rhombohedral GeSe [R-3m, rhombohedral], two-dimensional (2D) nanosheet, 3-layer by HSE06+BSE → binding energy of the lowest direct exciton 0.254 eV, energy of the lowest bright exciton 0.921 eV
rhombohedral IrNi3Si4 [R3, rhombohedral], Mn at the Ni position (Mn_{Ni}), 1 out of 12 by N12 (remark: doubtful: it includes the strain energy of another functional's geometry) → substitution energy -0.66 eV